We ran HSEsol on LaFe2 (Fd-3m) and found that its density of states within about 0.2 eV of the Fermi level is 0.728 states/eV per atom, its spin polarisation near the Fermi level is -21.27 % and its largest spin moment on one atom is 2.941 μB.